Task: estimate the transition-state theory on r2SCAN+rVV10 result for the etch step (*O)2SiF2 + HF(g) → (*O)SiF3 + *OH (HF breaking the Si-O back bond; once the site has reacted with 1 HF) on (101) α-cristobalite SiO$_{2}$ bearing 4.9 NH$_{2}$ groups per nm² (supercell cross-section 1.63 nm²) (remark: this method missed its lab check on barriers; the surface is metastable, as it has a lower form).
Answer: log10 of the rate of crossing the barrier in s⁻¹ (from the gas at 1 Torr, per free site, 250 °C) -4.7, log10 of the rate of crossing the barrier in s⁻¹ (from the gas at 1 Torr, per free site, 600 °C) -2.1, log10 of the rate constant of crossing the barrier in s⁻¹ (from the adsorbed state, 25 °C) -9.7, log10 of the rate constant of crossing the barrier in s⁻¹ (from the adsorbed state, 250 °C) -0.3 and log10 of the rate constant of crossing the barrier in s⁻¹ (from the adsorbed state, 600 °C) 4.7

Q: What does transition-state theory on r2SCAN+rVV10 give for the etch step Br2(g) → Br (held as an anion, near the surface but with no covalent bond to it) + Br (on a further Si and its neighbour Si), with the surface's Si-Si parted (the first reaction of Br2 near the Si-Si chain bond of (*Si)(*SiH)2SiBr) on (110) surface of silicon with every outermost atom terminated by a single hydrogen atom (supercell cross-section 1.25 nm²) (remark: this method missed its lab check on barriers; a lower path may exist; another bond may react more easily)?
A: The log10 of the rate of crossing the barrier in s⁻¹ (from the gas at 1 Torr, per free site, 25 °C) is -6.5, the log10 of the rate of crossing the barrier in s⁻¹ (from the gas at 1 Torr, per free site, 250 °C) is -2.8, the log10 of the rate of crossing the barrier in s⁻¹ (from the gas at 1 Torr, per free site, 600 °C) is -0.7, the log10 of the rate constant of crossing the barrier in s⁻¹ (from the adsorbed state, 25 °C) is -1.2, the log10 of the rate constant of crossing the barrier in s⁻¹ (from the adsorbed state, 250 °C) is 4.6 and the log10 of the rate constant of crossing the barrier in s⁻¹ (from the adsorbed state, 600 °C) is 7.6.

Q: What does transition-state theory on ωB97M-V//r2SCAN+rVV10 give for the ligand transfer F* + SiF2Cl2 → Cl* + SiF3Cl, which hands Cl to a top Zn atom (originally bonded to 4 F and 1 O) on surface-fluorinated wurtzite ZnO(10$\bar{1}$0), θ(F) = 11.9 nm⁻² (1.34 nm^2 surface supercell) (remark: r2SCAN+rVV10 missed its lab check on barriers; the surface is metastable, as it has a lower form)?
A: The log10 of the rate of crossing the barrier in s⁻¹ (from the gas at 1 Torr, per free site, 150 °C) is 0.3, the log10 of the rate of crossing the barrier in s⁻¹ (from the gas at 1 Torr, per free site, 250 °C) is 0.3, the log10 of the rate of crossing the barrier in s⁻¹ (from the gas at 1 Torr, per free site, 350 °C) is 0.4, the log10 of the rate constant of crossing the barrier in s⁻¹ (from the adsorbed state, 150 °C) is 6.7, the log10 of the rate constant of crossing the barrier in s⁻¹ (from the adsorbed state, 250 °C) is 7.6 and the log10 of the rate constant of crossing the barrier in s⁻¹ (from the adsorbed state, 350 °C) is 8.3.

Q: What does transition-state theory on r2SCAN+rVV10 give for the etch step (*Ge)SiBr3 + H2O(g) → *GeH + SiBr3(OH)(g) (H2O breaking the last Si-Ge back bond) on (111) surface of germanium with every outermost atom terminated by a single hydrogen atom (supercell cross-section 1.25 nm²) (remark: this method missed its lab check on barriers)?
A: The log10 of the rate of crossing the barrier in s⁻¹ (from the gas at 1 Torr, per free site, 25 °C) is -22.0, the log10 of the rate of crossing the barrier in s⁻¹ (from the gas at 1 Torr, per free site, 250 °C) is -11.8, the log10 of the rate of crossing the barrier in s⁻¹ (from the gas at 1 Torr, per free site, 600 °C) is -6.2, the log10 of the rate constant of crossing the barrier in s⁻¹ (from the adsorbed state, 25 °C) is -17.0 and the log10 of the rate constant of crossing the barrier in s⁻¹ (from the adsorbed state, 250 °C) is -5.6.

Q: What does transition-state theory on rev-vdW-DF2//r2SCAN+rVV10 give for the reaction H2O → OH* + H* (dissociative adsorption) on Ni(111) clean surface (periodic surface cell, 0.83 nm²) (remark: r2SCAN+rVV10 missed its lab check on barriers)?
A: The log10 of the rate of crossing the barrier in s⁻¹ (from the gas at 1 Torr, per free site, 100 °C) is -2.2, the log10 of the rate of crossing the barrier in s⁻¹ (from the gas at 1 Torr, per free site, 200 °C) is -1.2, the log10 of the rate of crossing the barrier in s⁻¹ (from the gas at 1 Torr, per free site, 300 °C) is -0.4, the log10 of the rate of crossing the barrier in s⁻¹ (from the gas at 1 Torr, per free site, 400 °C) is 0.1, the log10 of the rate constant of crossing the barrier in s⁻¹ (from the adsorbed state, 100 °C) is 2.6 and the log10 of the rate constant of crossing the barrier in s⁻¹ (from the adsorbed state, 200 °C) is 4.7.

Q: What does transition-state theory on HSE06-D3(BJ)//r2SCAN+rVV10 with a ωB97M-V cluster correction give for the etch step (*Si)SiCl3 + Cl(g) → *Si• + SiCl4(g) (Cl• breaking the last Si-Si back bond; once the site has reacted with 2 Cl2) on Si$_{0.5}$Ge$_{0.5}$(100)-(2×1), with one Cl on each dimer atom (starting site geometry: one Si bound to Cl (2.05 Å), Cl (2.06 Å), Cl (2.06 Å) and Si (2.46 Å), cell area: 1.22 nm²) (remark: r2SCAN+rVV10 missed its lab check on barriers; includes the strain of a crowded layer; one random arrangement of the alloy; semilocal DFT tends to lower or remove radicals' barriers; without the halogen atom's spin-orbit coupling)?
A: The log10 of the rate of crossing the barrier in s⁻¹ (from the gas at 1 Torr, per free site, 25 °C) is -2.4, the log10 of the rate of crossing the barrier in s⁻¹ (from the gas at 1 Torr, per free site, 250 °C) is 0.4 and the log10 of the rate of crossing the barrier in s⁻¹ (from the gas at 1 Torr, per free site, 600 °C) is 2.0.

Q: What does transition-state theory on r2SCAN+rVV10 give for the reaction N2H4(g) + H* → N2H3* + H2(g) (exchange with a surface group; the molecule's H atom bonds to the surface group's H atom, and the rest of the molecule stays on the surface) at a surface Al atom on otherwise clean AlN(11$\bar{2}$0) (slab area 1.07 nm² per cell) (remark: not checked against measurements; the barrier may be largely the molecule's release from another site)?
A: The log10 of the rate of crossing the barrier in s⁻¹ (from the gas at 1 Torr, per free site, 1600 °C) is 4.5, the log10 of the rate constant of crossing the barrier in s⁻¹ (from the adsorbed state, 1100 °C) is 8.9, the log10 of the rate constant of crossing the barrier in s⁻¹ (from the adsorbed state, 1350 °C) is 9.7 and the log10 of the rate constant of crossing the barrier in s⁻¹ (from the adsorbed state, 1600 °C) is 10.3.

Task: estimate the transition-state theory on r2SCAN+rVV10 result for the reaction O-AlH2(NEtMe2)* + H2O → O-AlH(OH)(NEtMe2)* + H2 (co-reactant's ligand exchange; following O-H* + AlH3(NEtMe2) → O-AlH2(NEtMe2)* + H2; the grafted Al is bonded to one O and one OH of the surface) on hydroxylated α-Al$_{2}$O$_{3}$(0001) with 15.3 bridging OH/nm² (periodic surface cell, 1.37 nm²) (remark: this method missed its lab check on barriers; other bonds change too).
Answer: log10 of the rate of crossing the barrier in s⁻¹ (from the gas at 1 Torr, per free site, 200 °C) 4.9, log10 of the rate of crossing the barrier in s⁻¹ (from the gas at 1 Torr, per free site, 300 °C) 4.6, log10 of the rate of crossing the barrier in s⁻¹ (from the gas at 1 Torr, per free site, 400 °C) 4.4, log10 of the rate constant of crossing the barrier in s⁻¹ (from the adsorbed state, 100 °C) 6.5, log10 of the rate constant of crossing the barrier in s⁻¹ (from the adsorbed state, 200 °C) 7.9 and log10 of the rate constant of crossing the barrier in s⁻¹ (from the adsorbed state, 300 °C) 8.8